Computed values

We ran RPBE on a Nb₁₀C₇(151) slab in C2/m and found that its ΔE_O (RPBE) is -2.228 eV. When a Cu₆ZnO₈(111) slab in Fm3̄m (slab: large) is calculated with RPBE, the ΔE_O (RPBE) is 3.21 eV, the DFT-RPBE OH adsorption energy is 1.10 eV and the relative adsorption energy E_ad(O) − E_ad(OH) at the RPBE level is 2.11 eV. We ran RPBE on a MnGa₄(110) slab in Im3̄m and found that its ΔE_O (RPBE) is -0.288 eV. When a Gd₂NiPtO₆(113̄) slab in P2₁/c is calculated with RPBE, the ΔE_O (RPBE) is 1.692 eV. We ran RPBE on a L12 TaIr₃(111) slab in Pm3̄m and found that its ΔE_O (RPBE) is -0.38 eV, its ΔE_N (RPBE) is -0.46 eV and its difference in energy of adsorption (N minus O) at the GGA-RPBE level is -0.086 eV. When the (31-1) surface of FeCo6Si3 in P21/m is calculated with RPBE (remark: relaxed again to an a axis 7% longer than its try's), the ΔE_O (RPBE) is -0.46 eV. When a Nb₂Ni₇(001) slab in C2/m (slab: large) is calculated with RPBE, the ΔE_O (RPBE) is -0.955 eV. When a Mn₃N₄(121) slab in Pnma is calculated with RPBE, the ΔE_O (RPBE) is 0.23 eV, the DFT-RPBE CO adsorption energy is -0.87 eV and the relative adsorption energy E_ad(O) − E_ad(CO) at the RPBE level is 1.09 eV. When a trimanganese silicide(101̄0) slab in P6₃/mmc is calculated with RPBE, the ΔE_O (RPBE) is -0.93 eV, the ΔE_N (RPBE) is -1.08 eV and the difference in energy of adsorption (N minus O) at the GGA-RPBE level is -0.143 eV. When the (031) surface of YPdGe in Imm2 is calculated with RPBE, the ΔE_O (RPBE) is -1.617 eV. We ran RPBE on the (121) surface of Sc3Cu4Si4 in Immm and found that its ΔE_O (RPBE) is -1.72 eV. When a Ni₂FeO₄(310) slab in Fd3̄m is calculated with RPBE, the ΔE_O (RPBE) is 1.83 eV, the ΔE_Cl (RPBE) is -0.41 eV and the difference in energy of adsorption (O minus Cl) at the GGA-RPBE level is 2.25 eV. We ran RPBE on a Ta₄MoC₄(001) slab in I4/m and found that its ΔE_O (RPBE) is -0.875 eV. When a gamma′-trinickel aluminide(111) slab in Pm3̄m is calculated with RPBE, the ΔE_O (RPBE) is 0.00 eV, the DFT-RPBE CO adsorption energy is -1.82 eV and the relative adsorption energy E_ad(O) − E_ad(CO) at the RPBE level is 1.82 eV. When a PdIn₂(110) slab in Fm3̄m (slab: large) is calculated with RPBE (remark: relaxed again to a volume 9% larger than its try's), the ΔE_O (RPBE) is 0.73 eV. When a L10 iron palladium(101) slab in P4/mmm (slab: large) is calculated with RPBE, the ΔE_O (RPBE) is -0.054 eV. We ran RPBE on a Zr₃ZnN(130) slab in Cmcm and found that its ΔE_O (RPBE) is -2.848 eV. We ran RPBE on a FePt₄(121) slab in I4/m and found that its ΔE_O (RPBE) is 1.09 eV, its ΔE_C (RPBE) is 2.13 eV and its difference in energy of adsorption (C minus O) at the GGA-RPBE level is 1.041 eV. When Cu2Pd3Se4 in P21/c is calculated with RPBE, the ΔE_O (RPBE) is 1.87 eV. We ran RPBE on a TaFe(0001) slab in R3̄m and found that its ΔE_O (RPBE) is -1.887 eV. We ran RPBE on Pd₄Te in Fdd2 (remark: +1.56 eV on another face) and found that its ΔE_O (RPBE) is 2.00 eV. When an iridium(111) slab is calculated with RPBE, the ΔE_O (RPBE) is 0.93 eV, the DFT-RPBE CO adsorption energy is -1.72 eV and the relative adsorption energy E_ad(O) − E_ad(CO) at the RPBE level is 2.64 eV. When the (001) surface of Zn2Ni9O13 in C2/m is calculated with RPBE, the ΔE_O (RPBE) is 2.74 eV. We ran RPBE on a U₂IrC₂(110) slab in I4/mmm and found that its ΔE_O (RPBE) is -1.547 eV. We ran RPBE on a Ti₄NiBi₂(110) slab in I4/mcm and found that its ΔE_O (RPBE) is -2.718 eV, its DFT-RPBE OOH adsorption energy is 2.84 eV and its relative adsorption energy E_ad(O) − E_ad(OOH) at the RPBE level is -5.56 eV. When a BaPd₂PbAs(114) slab in I4/mmm is calculated with RPBE, the ΔE_O (RPBE) is 0.65 eV, the ΔE_C (RPBE) is 2.98 eV and the difference in energy of adsorption (C minus O) at the GGA-RPBE level is 2.329 eV. We ran RPBE on the (210) surface of CaZn11 in I41/amd (remark: relaxed again to a volume 9% larger than its try's) and found that its ΔE_O (RPBE) is -0.38 eV, its DFT-RPBE CO adsorption energy is -0.33 eV and its relative adsorption energy E_ad(O) − E_ad(CO) at the RPBE level is -0.05 eV. We ran RPBE on the (100) surface of Zr4MnCu in I422 (slab: large) and found that its ΔE_O (RPBE) is -2.937 eV. When a ZrSi2-type hafnium disilicide(021) slab is calculated with RPBE, the ΔE_O (RPBE) is -1.13 eV. When a Mn₅Co₆Si(100) slab in Immm (slab: large) is calculated with RPBE, the ΔE_O (RPBE) is -0.897 eV. When the (10-10) surface of V3SiC2 in P63/mmc (slab: large) is calculated with RPBE, the ΔE_O (RPBE) is -0.946 eV. We ran RPBE on a beta-molybdenum monoboride(111) slab in Cmcm and found that its ΔE_O (RPBE) is -0.72 eV, its ΔE_C (RPBE) is 1.67 eV and its difference in energy of adsorption (C minus O) at the GGA-RPBE level is 2.385 eV.